Simulation summary

WC gives IrNi4CuAl4 (Cm) (remark: doubtful: it includes the strain energy of another functional's geometry) a formation energy of -0.6 eV/atom. DFT-PBEsol gives SrGaAlS4 (P4/nbm) a single-crystal elastic constant C13 of 18.34 GPa, a single-crystal elastic constant C33 of 115.9 GPa, a single-crystal elastic constant C44 of 21.49 GPa, a Hill-averaged Poisson ratio of 0.245, a polycrystalline P-wave velocity of 4.666 km s⁻¹ and a polycrystalline transverse sound velocity of 2.713 km s⁻¹. DFT-r2SCAN predicts that MgPt5P (P4/mmm) has a volume per atom of 15 Å3/atom. HSE06+D3(BJ) predicts that H3CdSCl3 (Pm) has a calculated band gap of 3.0 eV. PET-OMat-S (machine-learned potential) predicts that Rh2Ni3 (Immm) ((001)-plane biaxial strain: -0.75%) has a volume per atom of 12 Å3/atom. WC gives Pd8Sn3 (C2/m) (+3% uniaxial strain along [100]) (remark: doubtful: the average over energy may be far from the value at the Fermi level itself, and can even change the other way) an electronic DOS in a window of about ±0.4 eV centered on the Fermi energy of 0.459 states/eV per atom. HISS gives Fe7Rh3PdNi3 (P4mm) (with the lattice vectors of Fe7Co3PdNi3) a calculated band gap of 0.0 eV. DFT-HSE06 predicts that Mg2GeO4 (Imma) has a crystal density of 4.297 g/cm³, a mean nearest-neighbour (NN) spacing of 1.859 Å, a unit-cell edge length a of 5.814 Å, a unit cell dimension b of 11.75 Å, a unit-cell edge length c of 8.380 Å and an average distance from the Ge site to its 4 nearest neighbors of 1.768 Å. In the lab, Mg2GeO4 (orthorhombic, Pnma) shows a density of 4.02 g/cm³. PET-OMat-S (machine-learned potential) predicts that UPdBi2 (P4/nmm) has a Voigt–Reuss–Hill shear modulus of 21.49 GPa, a Hill Young's modulus EH of 58.18 GPa, a single-crystal elastic constant C11 of 90.32 GPa, a single-crystal elastic constant C12 of 60.54 GPa, a single-crystal elastic constant C13 of 48.30 GPa and a single-crystal elastic constant C33 of 100.5 GPa. DFT-PBEsol gives CaZn3O4 (P1) (P1 order with 42% unlike pairs) a formation energy of -1.8 eV/atom. LDA+SOC gives ZnRhTe (F-43m) (remark: doubtful: the k-mesh, or the interpolation on it, may be too coarse) an electronic DOS in a window of about ±0.2 eV centered on the Fermi energy of 0.483 states/eV per atom. SevenNet-0 (machine-learned potential) predicts that TbPd4Au (F-43m) has a formation energy of -0.6 eV/atom.